With DFT-HSE06, we obtain for a Vac_O center in wurtzite ZnO (space group P6_3mc) (charge +1, spin 1/2, about C3v symmetry, nucleus: Zn with 3 O at 1.92 Å, 3.41 Å from the atom with the most spin) (remark: this charge is never the stable one) a CQ(⁶⁷Zn) of 49.7 MHz, an EFG asymmetry parameter η of 0.00, a site spin magnetisation (Voronoi-cell integration) of 0.134 electrons, an atomic s spin population ρs (PAW sphere) of 0.010 electrons, a l = 1 component of the spin population in the atom's PAW sphere of 0.019 electrons and a Nd↑ − Nd↓ in the atom's PAW sphere of 0.008 electrons.